derived from r2SCAN and from the RPA on formation and cohesion (on r2SCAN's orbitals) gives HfGe (space group Pnma) a −ΔH_f per unit volume (RPA) of 5.63 kJ/cm³.
derived from r2SCAN+rVV10 and from the RPA on formation and cohesion (on r2SCAN's orbitals) predicts that cubic Cd3ZnSe4 (space group #215) has a −ΔH_f per unit volume (RPA) of 4.59 kJ/cm³.